DFT results

crystal; symmetry; system; theory; result
Cr₀.₅Ni₀.₅B; Cmcm; random-alloy phase; r²SCAN; "mixing enthalpy ΔH_mix 48.9 meV/atom; ΔH_mix/[x(1 − x)] 0.391 eV per shared site; volumetric mass density 6.70 g/cm3; unit-cell volume increase over the Vegard value 1.4 %"
Hf₀.₅V₀.₅N; Fm3̄m; random-alloy phase; r²SCAN; "mixing enthalpy ΔH_mix -46.3 meV/atom; ΔH_mix/[x(1 − x)] -0.370 eV per shared site; volumetric mass density 10.04 g/cm3; unit-cell volume increase over the Vegard value 4.4 %"
FeGaO3; R-3c; random alloy; r2SCAN+U; "mixing enthalpy ΔH_mix 18.9 meV/atom; ΔH_mix/[x(1 − x)] 0.189 eV per shared site; net magnetic spin moment μ_spin 0.00 μ_B/atom; volumetric mass density 5.81 g/cm3; unit-cell volume increase over the Vegard value 0.4 %"
V₀.₅Sc₀.₅B₂; P6/mmm; random-alloy phase; r²SCAN; "mixing enthalpy ΔH_mix -10.7 meV/atom; ΔH_mix/[x(1 − x)] -0.128 eV per shared site; volumetric mass density 4.39 g/cm3; unit-cell volume increase over the Vegard value -1.0 %"
AgAl₀.₈₇₅Ga₀.₁₂₅Se₂; I4̄2d; random-alloy phase; r²SCAN; "mixing enthalpy ΔH_mix 0.3 meV/atom; ΔH_mix/[x(1 − x)] 0.013 eV per shared site; volumetric mass density 5.02 g/cm3; unit-cell volume increase over the Vegard value 0.0 %"
Cd0.371Mg0.629Se; F-43m; random alloy; r2SCAN+rVV10; "mixing enthalpy ΔH_mix 1.5 meV/atom; ΔH_mix/[x(1 − x)] 0.013 eV per shared site; volumetric mass density 4.20 g/cm3; unit-cell volume increase over the Vegard value -0.1 %"
Y₅Ge₁.₅Si₁.₅; P6₃/mcm; random-alloy phase; r²SCAN; "mixing enthalpy ΔH_mix -0.3 meV/atom; ΔH_mix/[x(1 − x)] -0.003 eV per shared site; volumetric mass density 4.95 g/cm3; unit-cell volume increase over the Vegard value 0.0 %"
MgSe₀.₈₈₉S₀.₁₁₁; F4̄3m; random-alloy phase; r2SCAN+rVV10; "mixing enthalpy ΔH_mix 2.1 meV/atom; ΔH_mix/[x(1 − x)] 0.042 eV per shared site; volumetric mass density 3.18 g/cm3; unit-cell volume increase over the Vegard value 0.0 %"